Calculated properties

Formula  Space group  System  lab value  Functional  Remark  Result
Pb8TeSSe6  P2/m, No. 10  -  -  MACE-MPA-0 (machine-learned potential)  -  isotropic shear modulus μ (Hill approximation) 21.48 GPa; aggregate Young's modulus Y (VRH) 55.26 GPa; Γ-point frequency of the computational cell's topmost phonon branch 189.6 cm⁻¹; excess enthalpy over a mechanical mixture of R-3m Pb4SSe3 and R-3m Pb4TeSe3 7.280 meV/atom; Poisson's ratio (Voigt–Reuss–Hill average) 0.286; longitudinal sound velocity vl (polycrystalline) 3.034 km s⁻¹
Sn2Ge3Si7  P3m1, No. 156  P substituting for Si (site 5 of 7), 1 out of 21  -  PBEsol  -  lattice parameter along the a axis 4.002 Å; c lattice constant 19.65 Å; average bond length at the dopant site (4 nearest neighbors) 2.456 Å; atomic volume change ΔΩ/Ω0 -0.337 %
ZrTiCo2Sb2  P-4m2  -  -  r2SCAN  -  volume 18 Å3/atom
SnCuAg2  Pmn21, No. 31  -  -  PBE  -  near-Fermi-level density of states (DOS, window half-width ≈ 0.2 eV) 0.255 states/eV per atom
ordered W0.6Mo0.4  I4/mmm, No. 139  (110) surface, 8.9 Å thick film  -  PBEsol  doubtful  near-Fermi-level density of states (DOS, window half-width ≈ 0.2 eV) 0.834 states/eV per atom
ordered AlSe0.5S0.5  R3m, No. 160  atomically thin sheet, number of layers: 4  -  PBEsol+D3  doubtful  E_vac − E_CBM 4.3 eV
metacinnabar (mercuric sulfide)  -  Li substituting for Hg, 1 out of 16  -  PBEsol  -  substitution energy -1.2 eV
TaWTe4  P-6m2  neutral W vacancy, 24-atom cell, from the pure elements  -  PET-OMAD-S (machine-learned potential)  doubtful: it includes the strain energy of another functional's geometry  formation energy 2.3 eV
CdPbCs2BrCl5  Pmmm, No. 47  -  -  SevenNet-0 (machine-learned potential)  -  Debye temperature from elastic constants 150.4 K
PtCu2  P-3m1  (11-20) surface, 5.4 Å film  -  MEAM (force field)  -  surface energy γ 1.7 J/m²
α-sodium metaaluminate  -  (11-20) surface, 5.7 Å thick film  -  PBEsol  -  valence band maximum below the vacuum level 5.6 eV
ordered ZnS0.75Se0.25  Cm, No. 8  (010) surface, 7.8 Å thick film  -  r2SCAN+rVV10  -  calculated min. direct gap 2.727 eV
Pt  Fm-3m  neutral Pt vacancy, 27-atom cell, from the pure elements  Pt (fcc, Fm-3m): vacancy formation energy = 1.51 eV (monovacancy, quenching)  GFN1-xTB (tight binding)  -  formation energy -0.3 eV
Al4Ba  -  film, in (100) orientation,, ~9 Å thick, outermost Al replaced by Zn  -  PBE  -  electron work function 3.3 eV
Heusler SnCo2Ti  Fm-3m, No. 225  (110) surface, 6.4 Å thick film  -  MACE-MPA-0 (machine-learned potential)  -  surface energy γ 1.6 J/m²
Mg3SSe2  P3m1, No. 156  (11-20) surface, 6.2 Å thick film  -  PBE  -  mean distance to the closest neighbouring atom 2.469 Å; slab thickness d between the centres of the outermost atoms 4.512 Å; smallest interatomic separation 2.374 Å
monoclinic AlNbO4  C2/m  -  -  vdW-DF-cx  -  calculated energy band gap 3.5 eV
L10 NiCu  -  -  -  PBE  doubtful  near-Fermi-level density of states (DOS, window half-width ≈ 0.4 eV) 1.157 states/eV per atom; spin polarisation in the vicinity of the Fermi level -16.94 %; maximum local spin moment 0.145 μ_B; ΔE_mix vs. Fm-3m Ni and Fm-3m Cu 49.35 meV/atom
Ga2SeS  P-6m2  As substituting for Se, 1 in 8  -  PBE+D3(BJ)  doubtful: the moment doesn't fit the electron count, so bands are partly filled on this k-mesh  total magnetic moment per cell 0.555 μ_B; maximum local spin moment 0.047 μ_B
Ba2ZrTiO6  Fm-3m  Ta substituting for Zr, 1 in 4  -  MACE-MPA-0 (machine-learned potential)  -  substitution energy 0.7 eV
Na4GeO3  Cc  -  -  SevenNet-0 (machine-learned potential)  -  isotropic shear modulus μ (Hill approximation) 18.55 GPa; aggregate Young's modulus Y (VRH) 46.78 GPa; Γ-point frequency of the computational cell's topmost phonon branch 601.7 cm⁻¹; Poisson's ratio (Voigt–Reuss–Hill average) 0.261; longitudinal sound velocity vl (polycrystalline) 4.504 km s⁻¹; speed of sound (shear waves, polycrystal) 2.562 km s⁻¹
rhombohedral Bi2Se3  R-3m  -  band gap = 0.27 eV (tetradymite, 298 K)  r2SCAN+D4  -  calculated min. direct gap 0.411 eV
Al6AsP3Sb2  C2, No. 5  -  -  PET-OMat-S (machine-learned potential)  -  isotropic shear modulus μ (Hill approximation) 36.60 GPa; aggregate Young's modulus Y (VRH) 92.75 GPa; Γ-point frequency of the computational cell's topmost phonon branch 396.6 cm⁻¹; excess enthalpy over a mechanical mixture of I-4m2 Al3As2Sb and I-4m2 Al3P2Sb 1.374 meV/atom; Poisson's ratio (Voigt–Reuss–Hill average) 0.267; estimated Vickers hardness (empirical correlation) 5.526 GPa
K2ClBr  R-3m  (10-10) surface, 6.4 Å film  -  LDA  -  mean distance to the closest neighbouring atom 2.965 Å; slab thickness d between the centres of the outermost atoms 6.353 Å; smallest interatomic separation 2.867 Å
LaY3Se4  Pm-3m  Sr substituting for La, 12.5% Sr  -  r2SCAN  -  lattice parameter along the a axis 5.859 Å; average bond length at the dopant site (6 nearest neighbors) 2.915 Å; atomic volume change ΔΩ/Ω0 0.150 %
NbSe2  -  As substituting for Se in a sheet, 5.56% As  -  GFN1-xTB (tight binding)  -  near-Fermi-level density of states (DOS, window half-width ≈ 0.4 eV) 0.850 states/eV per atom
ZnPS3  C2/m, No. 12  -  -  PBE+D3(BJ)  -  harmonic mean of the directional hole effective masses 0.628 m₀
ordered Ge0.25Si0.75  Pmm2, No. 25  (100) biaxial strain ε = +1% (a {110} plane of the underlying cubic structure)  -  PBE  -  calculated largest eigenvalue gap in the neighborhood of the Fermi level 0.385 eV; calculated energy gap between occupied and unoccupied states 0.385 eV
Li3AlGa2S6  C2  -  -  LDA  -  calculated energy band gap 1.4 eV
Ni3CoSi8  P4/mmm, No. 123  Fe substituting for Ni (site 2 of 2), 1 out of 12  -  SevenNet-l3i5 (machine-learned potential)  -  substitution energy -0.6 eV
GaIn2As3  I-4m2, No. 119  (100) surface, 6.3 Å thick film  -  optB88-vdW  -  E_vac − E_CBM 4.6 eV
Bi2Sb2Se3Te3  C2/m, No. 12  -  -  MACE-MPA-0+D3(BJ) (machine-learned potential)  -  formation energy per atom -0.3 eV/atom